First-principles data

According to ωB97X-D3(BJ), gaseous Si(CH3)2(N(CH3)2)(OCH2CH3) has a μ of 1.28 D. At the r2SCAN ΔSCF level, an In atom (neighbours O at 2.07, 2.10, 2.12, 2.20, 2.21 and 2.44 Å; nearest metal Zn at 3.08 Å) in amorphous In-Zn mixed oxide with a molar In-to-Zn ratio of 2:1 (defect-free, quenched sample 3) (remark: not checked against measurements; a learned potential made the glass) shows an In 3d XPS binding energy shift vs. the mean over In atoms in the defect-free film of -0.41 eV. At the r2SCAN+rVV10 level, the ligand transfer F* + In(CH3)3 → CH3* + InF(CH3)2, which hands CH3 to a top Zr atom (originally bonded to 5 F and 3 O) on F-terminated m-ZrO₂(1̄11) (18.0 F nm⁻²) (1.33 nm² cell) (remark: the starting site has a lower form; the surface is metastable, as it has a lower form) shows a Bader atomic charge of the reacting zirconium atom in the transition-state structure of 2.73 e, a Bader atomic charge of the reacting fluorine atom in the transition-state structure of -0.73 e, a Bader atomic charge of the reacting indium atom in the transition-state structure of 1.36 e and a Bader atomic charge of the reacting carbon atom in the transition-state structure of -0.51 e. At the rev-vdW-DF2 level, the dissociation of adsorbed Si₂H₆ into adsorbed SiH₃SiH₂ and H on the Br-covered, Si-terminated TaSi₂(101̄2) surface (7.9 Br nm⁻²) (1.53 nm² cell) (remark: this method missed its lab check on clean surfaces' barriers; the surface itself rearranges; it may split as it lands; the layer has a lower arrangement that the search missed; the saddle has no imaginary mode on a rigid slab; the layer rearranges into a higher form than its reference, and a lower one may exist; may include a further rebuilding of the surface; DFT didn't follow the whole path) shows a barrier height from the adsorbed reactant to the transition state of 1.03 eV. According to PBEsol on HSE06 geometries, Cu incorporated on the Zn sublattice paired with N incorporated on the O sublattice in ZnO (charge +3, spin 1/2, about Cs symmetry, nucleus: Cu with 2 O at 1.81 Å and 1 N at 1.88 Å, part of the defect, 1.88 Å from the atom with the most spin) (remark: transition-metal guests' couplings missed their lab check; may be spin-contaminated; the orbital term is left out, and may be large) has a ⁶³Cu anisotropic hyperfine constant b (A∥ = a + 2b) of -0.19 MHz. According to DFT-r2SCAN, V_O+H near the interface of the Al-doped HfO₂/SiO₂ stack on Si(001) (0.5 Å into the amorphous SiO2 from interface 2, the first interface of SiO2 with HfO2) (remark: one site in one model; shallow levels aren't counted; the passivant doesn't stay bonded at the defect; includes a wider rearrangement of the stack) has an energetically favored charge state with EF at the VBM of silicon of 1 e and a stable charge state at the Si CBM of -1 e. According to DFT-PBEsol, an adsorbed Pd monomer on fully F-capped Si(111) (one F per topmost Si) (remark: the same calculation in r2SCAN+rVV10 missed its lab check on metal adatoms; the adatom is metastable, as it's lower once it enters or rearranges the surface; it lies within the top layers, so is no ordinary adatom; an idealized termination) has an adsorption energy referenced to the isolated gas-phase atom (negative if bound) of -3.910 eV. At the LAK on r2SCAN geometries level, an O atom (bonded to 3 In and 1 Zn; 3.22 Å from the defect) at interstitial H (charge +1; as a hydroxyl; nearest metals Ga at 2.5 Å, In at 2.7 Å, Ga at 2.9 Å, In at 3.1 Å and Zn at 3.1 Å) in a-InGaZnO₄ model prepared by cooling at 3 K/ps (remark: such values missed their lab check; a learned potential made the glass) shows a C_Q (e²qQ/h) of ¹⁷O of -1.31 MHz.